Simulation summary

In3AlTe4 (space group Pmn21) by r2SCAN+rVV10 → ⟨q_Bader⟩(In) 0.61 e, ⟨q_Bader⟩(Al) 1.93 e, ⟨q_Bader⟩(Te) -0.94 e
BaCa₃Pt (space group P1̄) by r2SCAN+rVV10 → ⟨q_Bader⟩(Ba) 0.74 e, ⟨q_Bader⟩(Ca) 0.75 e, ⟨q_Bader⟩(Pt) -2.98 e
C₁₆H₂₀N₂O₂ (space group P2₁) by r2SCAN+rVV10 → ⟨q_Bader⟩(C) 0.21 e, ⟨q_Bader⟩(H) 0.04 e, ⟨q_Bader⟩(O) -1.25 e, ⟨q_Bader⟩(N) -0.91 e
La₂Ir₄InSn₃ (space group P4̄m2) by r2SCAN → ⟨q_Bader⟩(La) 1.66 e, ⟨q_Bader⟩(Ir) -1.30 e, ⟨q_Bader⟩(In) 0.49 e, ⟨q_Bader⟩(Sn) 0.47 e
BaAg₂In₄ (space group Cmmm) by r2SCAN → ⟨q_Bader⟩(Ba) 1.30 e, ⟨q_Bader⟩(Ag) -0.57 e, ⟨q_Bader⟩(In) -0.04 e
Heusler PrAg₂In by r2SCAN → ⟨q_Bader⟩(Pr) 1.46 e, ⟨q_Bader⟩(Ag) -0.66 e, ⟨q_Bader⟩(In) -0.14 e
CsAcSeS (space group R3m) by r2SCAN+rVV10 → ⟨q_Bader⟩(Cs) 0.78 e, ⟨q_Bader⟩(Ac) 2.04 e, ⟨q_Bader⟩(Se) -1.39 e, ⟨q_Bader⟩(S) -1.43 e
Sr₃As₄S₉ (space group Pna2₁) by r2SCAN → ⟨q_Bader⟩(Sr) 1.56 e, ⟨q_Bader⟩(As) 0.90 e, ⟨q_Bader⟩(S) -0.92 e
BaPd2In3 (space group Cmcm) by r2SCAN → ⟨q_Bader⟩(Ba) 1.20 e, ⟨q_Bader⟩(Pd) -0.75 e, ⟨q_Bader⟩(In) 0.10 e
IrF₄ (space group Fdd2) by r2SCAN → ⟨q_Bader⟩(Ir) 2.17 e, ⟨q_Bader⟩(F) -0.54 e
LaGe₃ (space group R3̄m) by r2SCAN → ⟨q_Bader⟩(La) 1.46 e, ⟨q_Bader⟩(Ge) -0.49 e
MgScInTe₃ (space group Cmcm) by r2SCAN+rVV10 → ⟨q_Bader⟩(Mg) 1.59 e, ⟨q_Bader⟩(Sc) 1.69 e, ⟨q_Bader⟩(In) 0.58 e, ⟨q_Bader⟩(Te) -1.29 e
Ba₂Ir₂In (space group C2/c) by r2SCAN → ⟨q_Bader⟩(Ba) 1.18 e, ⟨q_Bader⟩(Ir) -1.24 e, ⟨q_Bader⟩(In) 0.13 e
CaAgZn (space group Pnma) by r2SCAN → ⟨q_Bader⟩(Ca) 1.38 e, ⟨q_Bader⟩(Ag) -1.01 e, ⟨q_Bader⟩(Zn) -0.37 e
LaHo₃S₆ (space group P2₁/m) by r2SCAN → ⟨q_Bader⟩(La) 1.93 e, ⟨q_Bader⟩(Ho) 1.98 e, ⟨q_Bader⟩(S) -1.31 e
Cs₃Pa₃US₈ (space group R3̄m) by r2SCAN+rVV10 → ⟨q_Bader⟩(Cs) 0.78 e, ⟨q_Bader⟩(Pa) 2.07 e, ⟨q_Bader⟩(U) 1.89 e, ⟨q_Bader⟩(S) -1.31 e
TlCuPdF₅ (space group Imma) by r2SCAN+U → ⟨q_Bader⟩(Tl) 0.92 e, ⟨q_Bader⟩(Cu) 1.47 e, ⟨q_Bader⟩(Pd) 1.10 e, ⟨q_Bader⟩(F) -0.70 e
C20H32O6 (space group C2) by r2SCAN+rVV10 → ⟨q_Bader⟩(C) 0.30 e, ⟨q_Bader⟩(H) 0.03 e, ⟨q_Bader⟩(O) -1.17 e
Tl₂MoBr₆ (space group I4/m) by r2SCAN+U+rVV10 → ⟨q_Bader⟩(Tl) 0.73 e, ⟨q_Bader⟩(Mo) 1.71 e, ⟨q_Bader⟩(Br) -0.53 e
HoCo₂Ge₂ (space group I4/mmm) by r2SCAN → ⟨q_Bader⟩(Ho) 1.65 e, ⟨q_Bader⟩(Co) -0.29 e, ⟨q_Bader⟩(Ge) -0.54 e
Hf₄Zn₃Al (space group Pmm2) by r2SCAN → ⟨q_Bader⟩(Hf) 1.01 e, ⟨q_Bader⟩(Zn) -1.21 e, ⟨q_Bader⟩(Al) -0.38 e
Ti₈Pt₃Ag (space group P4/mmm) by r2SCAN → ⟨q_Bader⟩(Ti) 0.85 e, ⟨q_Bader⟩(Pt) -1.77 e, ⟨q_Bader⟩(Ag) -1.12 e
FeMoN₂ (space group P6₃/mmc) by r2SCAN → ⟨q_Bader⟩(Fe) 1.26 e, ⟨q_Bader⟩(Mo) 1.66 e, ⟨q_Bader⟩(N) -1.46 e
C₃₄H₂₄F₆MnN₄O₈ (space group P1̄) by r2SCAN+rVV10 → ⟨q_Bader⟩(N) -1.33 e, ⟨q_Bader⟩(H) 0.23 e, ⟨q_Bader⟩(Mn) 1.57 e, ⟨q_Bader⟩(C) 0.37 e, ⟨q_Bader⟩(O) -1.26 e, ⟨q_Bader⟩(F) -0.68 e